2H-ScCuO2, W_Sc defect, 12.5% W by r2SCAN meta-GGA → lattice constant a 3.220 Å, lattice constant c 11.43 Å, mean distance from the doped site to its 6 nearest neighbours 2.133 Å, change in volume per atom -0.012 %
SrTl3(111) slab (space group No. 221), 11.3 Å film by GGA-PBEsol (remark: doubtful: the cells may differ in a second way, such as a distortion that only some of them made, so their differences needn't come from the stated change) → work function 3.3 eV
Ti2Ta, film with its surfaces parallel to the (10-11) planes, about 9 Å thick, with Sc for the outermost Ti by GGA-PBEsol → mean distance to the nearest neighbour 2.692 Å, height between the outermost atoms 8.247 Å, distance from a replaced site to the nearest atom of the rest of the film 2.787 Å
ordered Mg0.25Zn0.75S(010) slab (space group No. 8), 3.8 Å film by r2SCAN meta-GGA → ionization energy 6.6 eV
MgSc2SnO6, film with its surfaces parallel to the (10-10) planes, about 9 Å thick (on the ordered crystal's own axes), with In for the outermost Sc by GGA-PBEsol → calculated band gap 1.0 eV
YTl2InBr6 (space group No. 146), Hg_In defect, 1 in 4 by r2SCAN meta-GGA → lattice constant a 8.124 Å, lattice constant c 19.86 Å, mean distance from the doped site to its 6 nearest neighbours 3.132 Å, change in volume per atom -1.865 %
NbPd2Al3 (space group P4/mmm), (101) surface, 5.6 Å film by DFT-LDA (remark: doubtful) → density of states within about 0.2 eV of the Fermi level 0.576 states/eV per atom
Sn4SbP2(10-11) slab (space group No. 166), 10.5 Å film by SG4 → density of states within about 0.2 eV of the Fermi level 0.444 states/eV per atom
IrBiTe(001) slab (space group No. 198), 6.5 Å film by GGA-PBEsol → ionization energy 4.6 eV
Ga3Al4P2As5 (space group No. 160), neutral As_Ga defect (site 3 of 3), 56-atom cell, from the pure elements by HSE06 hybrid DFT (remark: doubtful: it includes the strain energy of another functional's geometry) → formation energy 2.6 eV
ordered Sn0.75Ge0.25Se (space group No. 6), Bi_Se defect (site 1 of 4), 1 in 16 by optB86b-vdW (remark: doubtful: it includes the strain energy of another functional's geometry) → substitution energy 1.6 eV
Mg5Rh4Pd (space group No. 123) by r2SCAN meta-GGA → formation energy -0.5 eV per atom
Na2ThF6 (space group P321), (10-10) surface, 10.4 Å film by HSE06 hybrid DFT → ionization energy 9.4 eV
HfPd5Si (space group Cmmm) by GGA-PBEsol → calculated band gap 0.0 eV
PtAs (space group No. 164), Cu_Pt defect, 1 in 18 by HSE06 hybrid DFT → density of states within about 0.4 eV of the Fermi level 0.323 states/eV per atom
Al4P3As (space group P3m1), (11-20) surface, 3.9 Å film by r2SCAN meta-GGA → ionization energy 6.1 eV